First-principles data

gallium zinc oxide (amorphous, 2 Ga per 1 Zn), 48 Ga atoms, defect-free, quenched sample 6
functional: r2SCAN with semicore states
remark: such values missed their lab check; a learned potential made the glass
mean absolute ⁷¹Ga NQCC (C_Q) over all Ga nuclei: 18.0 MHz
mean absolute ⁷¹Ga quadrupolar coupling constant C_Q over the 39 sites coordinated by 4 O atoms: 18.7 MHz
mean absolute ⁷¹Ga quadrupolar coupling constant C_Q over the 8 sites coordinated by 5 O atoms: 13.8 MHz

amorphous In-Ga-Zn-O (In:Ga:Zn = 1:1:4), 12 Ga atoms, defect-free, quenched sample 6
functional: r2SCAN with semicore states
remark: such values missed their lab check; a learned potential made the glass
mean absolute ⁷¹Ga NQCC (C_Q) over all Ga nuclei: 15.9 MHz
mean absolute ⁷¹Ga quadrupolar coupling constant C_Q over the 9 sites coordinated by 4 O atoms: 16.2 MHz
mean absolute ⁷¹Ga quadrupolar coupling constant C_Q over the 3 sites coordinated by 5 O atoms: 14.9 MHz

indium gallium oxide (amorphous, 1 In per 1 Ga), 36 Ga atoms, defect-free, quenched sample 8
functional: r2SCAN with semicore states
remark: such values missed their lab check; a learned potential made the glass
mean absolute ⁷¹Ga NQCC (C_Q) over all Ga nuclei: 18.6 MHz
mean absolute ⁷¹Ga quadrupolar coupling constant C_Q over the 20 sites coordinated by 4 O atoms: 18.7 MHz
mean absolute ⁷¹Ga quadrupolar coupling constant C_Q over the 16 sites coordinated by 5 O atoms: 18.5 MHz

indium gallium oxide (amorphous, 2 In per 1 Ga), 24 Ga atoms, defect-free, quenched sample 8
functional: LAK on r2SCAN geometries
remark: such values missed their lab check; a learned potential made the glass
mean absolute ⁷¹Ga NQCC (C_Q) over all Ga nuclei: 15.1 MHz
mean absolute ⁷¹Ga quadrupolar coupling constant C_Q over the 10 sites coordinated by 4 O atoms: 14.8 MHz
mean absolute ⁷¹Ga quadrupolar coupling constant C_Q over the 12 sites coordinated by 5 O atoms: 13.9 MHz